DFT results

Ba2AgAuSb2 (Pc); DFT (r2SCAN); mean bond length at the Ag site for 3-fold coordination 2.771 Å; mean bond length at the Au site for 3-fold coordination 2.763 Å